Simulation summary

compound, space group, system, functional, remark, EA [eV]
tolovkite (IrSbS), P213, "(001) surface, 9.0 Å film", r2SCAN+rVV10, -, 4.67
MgCu2In2S5, Cm, "(010) surface, 7.9 Å film", r2SCAN, -, 4.14
ordered PbSe₀.₅Te₀.₅, I4₁/amd, "(100) slab, 12.6 Å slab", BLYP, -, 3.25
ordered Cd₀.₂Hg₀.₈Se₀.₂Te₀.₈, Imm2, "(010) slab, 4.6 Å slab", r2SCAN, -, 4.06
LaLuO₃, P6₃/mmc, "(11-20) slab, 3.8 Å slab", PBEsol, -, 1.96
Ga4TeSeS2, Pm, "sheet, 2 layers", LDA, doubtful, 4.15
Cd₅OS₄, I-4m2, "(100) slab, 4.1 Å slab", HISS, "doubtful: the cells may differ in a second way, such as a distortion that only some of them made, so their differences needn't come from the stated change", 3.59
Hf₂SnSe₅Te, Cm, "two-dimensional structure, 1-layer-thick film", LDA, doubtful, 5.66
Hf₂PtSe₄Te₂, -, "neutral vacant Te site (Vac_Te) (next to 3 Hf) in a sheet, 27 atoms per supercell", LDA, doubtful, 4.94
Ba₄SiCl₄, C2/m, "(001) slab, 9.7 Å slab", HSE06, -, 1.91
Al₂BP₂As, P3m1, "(11-20) slab, 3.7 Å slab", PBEsol+D3(BJ), -, 3.82
Ra₂SrPo₃, P-3m1, "(10-10) slab, 8.7 Å slab", HISS, -, 2.98
HgZn4STe4, Imm2, "(100) surface, 4.3 Å film", r2SCAN, -, 3.22
NaBi₃O₄Br₂, Amm2, "(110) slab, 7.8 Å slab", HISS, -, 2.68
Pb₃S₂Se, P2₁/m, "(010) slab, 12.0 Å slab", r2SCAN, -, 3.01
In₂Ga₂BAs₅, I-4m2, "(100) slab, 4.0 Å slab", HISS, -, 3.85
NaGeP, P6₃mc, "(11-20) slab, 3.6 Å slab", HSE06, -, 2.49
HfZrS4, -, "neutral Hf vacancy in a sheet, 24-atom cell", PBEsol, -, 5.24
Ba2AuCuAs2, P-6m2, "(11-20) surface, 11.0 Å film", r2SCAN, -, 3.08
InAl₂NAs₂, P3m1, "(11-20) slab, 9.6 Å slab", TASK, -, 3.95
KCl2, C2/m, "(010) surface, 10.8 Å film", r2SCAN, -, 3.90
SrTa₂O₆, -, "thin film exposing the (010) face, thickness ≈ 8 Å, indices referred to the ordered cell, Sb substituted for the outermost Ta", HSE06, -, 3.50
HfSnS₃Se, Imm2, "(110) slab, 15.6 Å slab", LDA, -, 5.45
CaO₂, Immm, "(001) slab, 13.7 Å slab", LDA, -, 2.37